formula, functional, remark, result
β-Al0.75In0.25GaO3/β-Al0.75Ga1.25O3 on β-Ga2O3(−201), a dielectric-dependent hybrid + spin-orbit coupling, -, barrier height for electrons going from β-Al0.75In0.25GaO3 to β-Al0.75Ga1.25O3 0.0446 eV; theoretical bandgap of β-Al0.75In0.25GaO3 5.53 eV; theoretical bandgap of β-Al0.75Ga1.25O3 5.73 eV
KTaO3/KNb0.75Sb0.25O3 on Ba0.5Ca0.5Hf0.5Sn0.5O3(001), a dielectric-dependent hybrid + spin-orbit coupling, this method failed a lab check: barrier for electrons, barrier height for electrons going from KTaO3 to KNb0.75Sb0.25O3 -0.565 eV
"InxAl1−xAs (x = 0.875)/AlSb heterostructure, strained to In0.875Al0.125As (001)", HSE06 + spin-orbit coupling, -, barrier height for electrons going from In0.875Al0.125As to AlSb 1.12 eV; barrier height for holes going from In0.875Al0.125As to AlSb -0.357 eV; theoretical bandgap of In0.875Al0.125As 0.567 eV; theoretical bandgap of AlSb 1.33 eV
"InxGa1−xAs (x = 0.375)/In0.25Al0.6875Ga0.0625As heterostructure, strained to In0.375Ga0.625As (001)", HSE06 + spin-orbit coupling, -, barrier height for electrons going from In0.375Ga0.625As to In0.25Al0.6875Ga0.0625As 0.753 eV; barrier height for holes going from In0.375Ga0.625As to In0.25Al0.6875Ga0.0625As 0.355 eV; theoretical bandgap of In0.375Ga0.625As 0.743 eV; theoretical bandgap of In0.25Al0.6875Ga0.0625As 1.85 eV
"AlAs1−xPx (x = 0.375)/ZnSe1−xTex (x = 0.0625) heterostructure, strained to Ge (110)", HSE06 + spin-orbit coupling, this method failed a lab check: barrier for electrons, barrier height for electrons going from AlAs0.625P0.375 to ZnSe0.9375Te0.0625 -0.0404 eV
"Si0.53125Ge0.375Sn0.09375/Si1−xGex (x = 0.03125) heterostructure, strained to Si (001)", HSE06 + spin-orbit coupling, -, barrier height for electrons going from Si0.53125Ge0.375Sn0.09375 to Si0.96875Ge0.03125 -0.0921 eV; barrier height for holes going from Si0.53125Ge0.375Sn0.09375 to Si0.96875Ge0.03125 0.676 eV; theoretical bandgap of Si0.53125Ge0.375Sn0.09375 0.513 eV; theoretical bandgap of Si0.96875Ge0.03125 1.10 eV
"AlxGa1−xN (x = 0.25)/AlxGa1−xN (x = 0.125) heterostructure, strained to GaN (0001)", HSE06 + spin-orbit coupling, -, barrier height for electrons going from Al0.25Ga0.75N to Al0.125Ga0.875N -0.140 eV; theoretical bandgap of Al0.25Ga0.75N 3.68 eV; theoretical bandgap of Al0.125Ga0.875N 3.47 eV
GaSb/In0.1875Al0.75Ga0.0625As0.8125Sb0.1875 on AlAs0.55Sb0.45(001), HSE06 + spin-orbit coupling, -, barrier height for electrons going from GaSb to In0.1875Al0.75Ga0.0625As0.8125Sb0.1875 -0.0347 eV; barrier height for holes going from GaSb to In0.1875Al0.75Ga0.0625As0.8125Sb0.1875 1.04 eV; theoretical bandgap of GaSb 0.650 eV; theoretical bandgap of In0.1875Al0.75Ga0.0625As0.8125Sb0.1875 1.66 eV
"InAs1−xPx (x = 0.0625)/InxAl1−xAs (x = 0.375) heterostructure, strained to InAs0.5P0.5 (001)", HSE06 + spin-orbit coupling, -, barrier height for electrons going from InAs0.9375P0.0625 to In0.375Al0.625As 0.787 eV; barrier height for holes going from InAs0.9375P0.0625 to In0.375Al0.625As 0.237 eV; theoretical bandgap of InAs0.9375P0.0625 0.375 eV; theoretical bandgap of In0.375Al0.625As 1.40 eV
"CdSe/MgS1−xSex (x = 0.625) heterostructure, strained to InP (001)", HSE06 + spin-orbit coupling, -, barrier height for electrons going from CdSe to MgS0.375Se0.625 1.37 eV; barrier height for holes going from CdSe to MgS0.375Se0.625 1.02 eV; theoretical bandgap of CdSe 1.30 eV; theoretical bandgap of MgS0.375Se0.625 3.69 eV
"InxGa1−xSb (x = 0.5625)/In0.25Al0.25Ga0.5Sb heterostructure, strained to In0.25Al0.75Sb (001)", HSE06 + spin-orbit coupling, -, barrier height for electrons going from In0.5625Ga0.4375Sb to In0.25Al0.25Ga0.5Sb 0.293 eV; barrier height for holes going from In0.5625Ga0.4375Sb to In0.25Al0.25Ga0.5Sb 0.164 eV; theoretical bandgap of In0.5625Ga0.4375Sb 0.209 eV; theoretical bandgap of In0.25Al0.25Ga0.5Sb 0.667 eV
AlAs/Al0.0625Ga0.9375As0.1875Sb0.8125 on In0.375Al0.625As(001), HSE06 + spin-orbit coupling, -, barrier height for electrons going from AlAs to Al0.0625Ga0.9375As0.1875Sb0.8125 0.231 eV; barrier height for holes going from AlAs to Al0.0625Ga0.9375As0.1875Sb0.8125 -1.24 eV; theoretical bandgap of AlAs 1.74 eV; theoretical bandgap of Al0.0625Ga0.9375As0.1875Sb0.8125 0.726 eV
"Si1−xGex (x = 0.96875)/Si1−xGex (x = 0.5625) heterostructure, strained to Si0.5Ge0.5 (001)", HSE06 + spin-orbit coupling, -, barrier height for electrons going from Si0.03125Ge0.96875 to Si0.4375Ge0.5625 -0.179 eV; barrier height for holes going from Si0.03125Ge0.96875 to Si0.4375Ge0.5625 0.426 eV; theoretical bandgap of Si0.03125Ge0.96875 0.719 eV; theoretical bandgap of Si0.4375Ge0.5625 0.966 eV
"GaAs1−xSbx (x = 0.625)/AlAs heterostructure, strained to In0.145Al0.855As (110)", HSE06 + spin-orbit coupling, -, barrier height for electrons going from GaAs0.375Sb0.625 to AlAs 0.0610 eV; barrier height for holes going from GaAs0.375Sb0.625 to AlAs 1.31 eV; theoretical bandgap of GaAs0.375Sb0.625 0.578 eV; theoretical bandgap of AlAs 1.95 eV
AgNbO3/SrSnO3 on Ba0.5Pb0.5TiO3(001), a dielectric-dependent hybrid + spin-orbit coupling, this method failed a lab check: barrier for electrons, barrier height for electrons going from AgNbO3 to SrSnO3 0.851 eV
"AgNbO3/SrHfO3 heterostructure, strained to NdScO3 (001)", a dielectric-dependent hybrid + spin-orbit coupling, this method failed a lab check: barrier for electrons, barrier height for electrons going from AgNbO3 to SrHfO3 2.83 eV
"In0.375Al0.375Ga0.25As/Al0.125Ga0.875As0.1875Sb0.8125 heterostructure, strained to In0.375Al0.625As (001)", HSE06 + spin-orbit coupling, -, barrier height for electrons going from In0.375Al0.375Ga0.25As to Al0.125Ga0.875As0.1875Sb0.8125 0.422 eV; barrier height for holes going from In0.375Al0.375Ga0.25As to Al0.125Ga0.875As0.1875Sb0.8125 -0.894 eV; theoretical bandgap of In0.375Al0.375Ga0.25As 1.29 eV; theoretical bandgap of Al0.125Ga0.875As0.1875Sb0.8125 0.821 eV
ZnS0.1875Te0.8125/GaSb on InAs0.4375P0.5625(110), HSE06 + spin-orbit coupling, this method failed a lab check: barrier for electrons, barrier height for electrons going from ZnS0.1875Te0.8125 to GaSb -0.214 eV
"ZnSe/MgS1−xTex (x = 0.25) heterostructure, strained to GaAs (110)", HSE06 + spin-orbit coupling, -, barrier height for electrons going from ZnSe to MgS0.75Te0.25 0.528 eV; theoretical bandgap of ZnSe 2.32 eV; theoretical bandgap of MgS0.75Te0.25 2.93 eV
"GaAs1−xSbx (x = 0.8125)/AlAs heterostructure, strained to Al0.5Ga0.5As0.6875Sb0.3125 (110)", HSE06 + spin-orbit coupling, -, barrier height for electrons going from GaAs0.1875Sb0.8125 to AlAs 0.0781 eV; barrier height for holes going from GaAs0.1875Sb0.8125 to AlAs 1.31 eV; theoretical bandgap of GaAs0.1875Sb0.8125 0.487 eV; theoretical bandgap of AlAs 1.87 eV
"CdSe1−xTex (x = 0.6875)/AlSb heterostructure, strained to CdSe0.6875Te0.3125 (110)", HSE06 + spin-orbit coupling, this method failed a lab check: barrier for electrons, barrier height for electrons going from CdSe0.3125Te0.6875 to AlSb 0.878 eV
"AlAs1−xPx (x = 0.9375)/ZnS heterostructure, strained to AlAs0.0625P0.9375 (110)", HSE06 + spin-orbit coupling, this method failed a lab check: barrier for electrons, barrier height for electrons going from AlAs0.0625P0.9375 to ZnS 0.289 eV
"In0.75Ga0.25As0.5625P0.4375/InxAl1−xAs (x = 0.25) heterostructure, strained to InP (001)", HSE06 + spin-orbit coupling, -, barrier height for electrons going from In0.75Ga0.25As0.5625P0.4375 to In0.25Al0.75As 0.717 eV; barrier height for holes going from In0.75Ga0.25As0.5625P0.4375 to In0.25Al0.75As 0.143 eV; theoretical bandgap of In0.75Ga0.25As0.5625P0.4375 0.894 eV; theoretical bandgap of In0.25Al0.75As 1.75 eV
"GaAs1−xSbx (x = 0.6875)/AlAs heterostructure, strained to In0.25Al0.75As (001)", HSE06 + spin-orbit coupling, -, barrier height for electrons going from GaAs0.3125Sb0.6875 to AlAs -0.145 eV; barrier height for holes going from GaAs0.3125Sb0.6875 to AlAs 1.25 eV; theoretical bandgap of GaAs0.3125Sb0.6875 0.720 eV; theoretical bandgap of AlAs 1.82 eV